Calculated properties

CaNiCuSi2 (space group #119) by DFT-r2SCAN -> DOS within ~0.2 eV of E_F 0.476 states/eV per atom, directionally averaged bare plasma frequency 5.624 eV, ħω_p,ab 5.440 eV, free-carrier plasma energy in the c direction 5.977 eV, directionally averaged resistivity–mean free path product 10.23 10⁻¹⁶ Ω m², ρλ figure of merit for basal-plane transport 10.32 10⁻¹⁶ Ω m²
CuNb2Sb3 (space group #115) by rev-vdW-DF2 -> DOS within ~0.2 eV of E_F 0.586 states/eV per atom
Ga5P2As2Sb (space group R3m) by r2SCAN+SOC -> heat of formation -0.4 eV per atom
GeS2 (space group #152), (0001) plane strained biaxially by -1.5% by DFT-r2SCAN -> lowest ω_opt(Γ) (< 0 if imaginary) 65.84 cm^-1
B7NP6 (space group #146) by DFT-r2SCAN -> lowest ω_opt(Γ) (< 0 if imaginary) 315.1 cm^-1, average high-frequency dielectric constant 8.628, n_avg (long-wavelength limit, mean over directions) 2.937, refractive index difference n_e − n_o 0.008
BaAuSi2Ge (space group #107) by DFT-PBEsol -> intrinsic resistivity at 300 K 17 uOhm cm
CsBiS2 (space group #166) by DFT-HSE06 -> unit-cell edge length a 4.182 Å, unit-cell parameter c 24.20 Å, mass density 5.519 g cm⁻³, average nearest-neighbour interatomic distance 3.012 Å
Cs4AuCuAs2 (space group #12), uniaxial [100] strain of -0.75% by HISS -> computed energy band gap 1.7 eV
Ti2S3 (space group #71) by DFT-PBEsol -> volume 17 Å³/atom
Mg4SSeTe2 (space group P3m1) by DFT-HSE06 -> volume 29 Å³/atom
W6AlGa2C3 (space group #8) by DFT-r2SCAN -> heat of formation 0.1 eV per atom
FeWF6 (space group #225) by LDA+U -> largest local magnetic moment (spin contribution) 3.905 Bohr magnetons
YAgOSe (space group #166) by MACE-MPA-0 (machine-learned potential) -> volume 19 Å³/atom
TiRuNiAl (space group #216), at the lattice parameters of TiRuRhAl by DFT-HSE06 -> computed energy band gap 0.0 eV
Na2CdSnBr6 (space group #146) by PET-MAD-S 1.6 (machine-learned potential) (remark: without LO-TO splitting) -> highest optical phonon frequency at Γ 159 cm^-1
Cu8Co (space group I4/mmm), on the lattice of Cu8Al by optPBE-vdW -> magnetization M 0.1 μB/atom